Computed values

beta-PbO, 2D form, 1-layer-thick film by HSE06@PBE => electron affinity 1.94 eV
SrCa2F6 [Immm], (110) surface, 6.5 Å film by PBE+D3(BJ) => electron affinity 1.34 eV
cinnabar-type HgSe, (10-10) surface plane, 13.5 Å slab by PBEsol => electron affinity 4.75 eV
MgPbSSe [No. 160], (11-20) surface plane, 4.0 Å slab by PBEsol => electron affinity 2.85 eV
AlGaInAs3 [No. 44], (010) surface plane, 4.2 Å slab by PBE => electron affinity 3.87 eV
SnHfO4 [No. 14], (010) surface plane, 4.8 Å slab by PBE => electron affinity 5.17 eV
t-SnBaF4, 2D form, 1-layer-thick film by LDA => electron affinity 1.34 eV
GeSiO4 [P21/c], (001) surface, 9.4 Å film by PBEsol => electron affinity 4.71 eV
GaAuPAs [No. 160], (11-20) surface plane, 5.8 Å slab by PBE => electron affinity 4.72 eV
3R-MoSe2, 2D form, 1-layer-thick film by r²SCAN => electron affinity 3.83 eV
4H-SiC [P63mc], (10-10) surface, 10.7 Å film, hydrogen-capped by vdW-DF-cx => electron affinity 2.57 eV
Sc2AlN3 [No. 139], (001) surface plane, 19.6 Å slab by PBE => electron affinity 2.95 eV
Be2MgAs2 [No. 164], (11-20) surface plane, 3.8 Å slab by r²SCAN => electron affinity 3.30 eV
AlAs, (110)-oriented slab, approximately 14 Å thick by PBEsol => electron affinity 4.61 eV
HInO2 [No. 31], (100) surface plane, 8.2 Å slab by PBE => electron affinity 4.59 eV
AlGaO3 [No. 148], (11-20) surface plane, 4.9 Å slab by PBE => electron affinity 4.73 eV